Computed values

Compound & Symmetry & System & Method & Result & lab value \\
\hline
Zr2Al & I4/mmm & - & DFT (PBE) & density 5.57 g/cc; formation energy with respect to competing phases 92 meV/atom; cohesive energy (E_coh) 5.56 eV/atom; Fermi-level density of states 0.86 per eV per atom & Zr2Al (phase not stated): density = 5.654 g/cm³ (X-ray density) \\
RbPbLu4Te4 & P63/mmc & - & DFT (r2SCAN) & density 7.91 g/cc; formation energy with respect to competing phases 48 meV/atom; cohesive energy (E_coh) 4.25 eV/atom; Fermi-level density of states 0.31 per eV per atom & - \\
HgBrCl & #19 & - & r2SCAN+rVV10 & density 5.80 g/cc; formation energy with respect to competing phases 17 meV/atom; cohesive energy (E_coh) 1.86 eV/atom & HgBrCl (phase not stated): density = 5.72 g/cm³ \\
Tl2AgGaF6 & #146 & - & DFT (r2SCAN) & density 6.99 g/cc; formation energy with respect to competing phases 49 meV/atom; cohesive energy (E_coh) 3.70 eV/atom & - \\
Gd2Co6Ni9Rh2 & R-3m & - & DFT (PBE) & density 9.33 g/cc; formation energy with respect to competing phases 77 meV/atom; cohesive energy (E_coh) 4.98 eV/atom; Fermi-level density of states 1.07 per eV per atom & - \\
PdInGa & #129 & - & DFT (r2SCAN) & density 8.27 g/cc; formation energy with respect to competing phases 35 meV/atom; cohesive energy (E_coh) 3.55 eV/atom; Fermi-level density of states 0.35 per eV per atom & - \\
KVO2 & #166 & - & DFT (r2SCAN) & density 4.16 g/cc; cohesive energy (E_coh) 5.07 eV/atom & - \\
Ca2Ir9B6 & #191 & - & DFT (r2SCAN) & density 13.26 g/cc; cohesive energy (E_coh) 6.72 eV/atom; Fermi-level density of states 0.27 per eV per atom & - \\
BaTiS3 & #166 & - & DFT (r2SCAN) & density 4.05 g/cc; formation energy with respect to competing phases 19 meV/atom; cohesive energy (E_coh) 5.04 eV/atom & - \\
MoN & #166 & - & DFT (r2SCAN) & density 9.11 g/cc; cohesive energy (E_coh) 5.62 eV/atom; Fermi-level density of states 0.52 per eV per atom & MoN (hexagonal): density = 9.18 g/cm³ (theoretical density) \\
ScPt2Ag & #225 & - & DFT (PBE) & density 13.14 g/cc; formation energy with respect to competing phases 143 meV/atom; cohesive energy (E_coh) 5.12 eV/atom; Fermi-level density of states 0.56 per eV per atom & - \\
Cd2P3I & #15 & - & DFT (r2SCAN) & density 5.08 g/cc; formation energy with respect to competing phases 4 meV/atom; cohesive energy (E_coh) 2.59 eV/atom & - \\
Mn2VO4 & #74 & - & r2SCAN+U & density 4.69 g/cc; formation energy with respect to competing phases 11 meV/atom & - \\
pseudobrookite-type CoTi2O5 & - & - & r2SCAN+rVV10 & density 4.32 g/cc; formation energy with respect to competing phases 9 meV/atom; cohesive energy (E_coh) 6.47 eV/atom & - \\
Rb2LuIO6 & Fm-3m & - & DFT (r2SCAN) & density 6.73 g/cc; formation energy with respect to competing phases -27 meV/atom; cohesive energy (E_coh) 4.21 eV/atom & - \\
AgCoF3 & #148 & - & r2SCAN+U & density 5.35 g/cc; formation energy with respect to competing phases 41 meV/atom & - \\
RbAu2Br6Cl & P-1 & - & r2SCAN+rVV10 & density 5.37 g/cc; formation energy with respect to competing phases 32 meV/atom; cohesive energy (E_coh) 2.47 eV/atom & - \\
ZnGaAsTe & #31 & - & r2SCAN+rVV10 & density 5.57 g/cc; formation energy with respect to competing phases 35 meV/atom; cohesive energy (E_coh) 3.02 eV/atom & - \\
LiRh2B2 & C2/c & - & DFT (r2SCAN) & density 5.65 g/cc; cohesive energy (E_coh) 5.26 eV/atom; Fermi-level density of states 0.209 per eV per atom & - \\
Ti4C3S & #156 & spin-unpolarized & DFT (r2SCAN) & density 4.77 g/cc; cohesive energy (E_coh) 6.74 eV/atom; Fermi-level density of states 0.161 per eV per atom & - \\
NaNiPd2O4 & #131 & - & DFT (r2SCAN) & density 6.99 g/cc; cohesive energy (E_coh) 4.16 eV/atom; Fermi-level density of states 0.224 per eV per atom & - \\
Ho5Ni3Be & #44 & - & DFT (r2SCAN) & density 8.93 g/cc; formation energy with respect to competing phases 51 meV/atom; Fermi-level density of states 0.72 per eV per atom & - \\
Cs3AlS3 & #12 & - & DFT (r2SCAN) & density 3.51 g/cc; formation energy with respect to competing phases -34 meV/atom; cohesive energy (E_coh) 3.57 eV/atom & - \\
Ta3NiB4H & #47 & - & DFT (r2SCAN) & density 12.70 g/cc; formation energy with respect to competing phases 68 meV/atom; cohesive energy (E_coh) 6.80 eV/atom; Fermi-level density of states 0.31 per eV per atom & - \\